DFT results

Compound	Space group	Method	Largest longitudinal piezoelectric voltage coefficient [mV m/N]	Largest coupling of a longitudinal thickness vibration [%]	Largest coupling of a shear thickness vibration [%]	Largest harvesting figure e31,f²/ε [GPa]
monoclinic Fe1 La1 O6 Sn1 Sr1	P2_1	r2SCAN+U, with HSE06's ε∞	10.7	0.5	0.4	0.7
monoclinic Ba1 Gd1 K1 Mo3 O12	Cc	r2SCAN+U, with HSE06's ε∞	26.8	0.4	0.4	0.2
betaII-lithium iron orthosilicate	-	r2SCAN+U, with HSE06's ε∞	134.1	11.3	12.7	15.5
monoclinic Li2 Mn1 O4 Sn1	Pc	r2SCAN, with HSE06's ε∞	214.8	18.8	24.1	18.5
CrZrSbO6	P42nm	r2SCAN+U, with HSE06's ε∞	13.6	0.4	1.3	2.4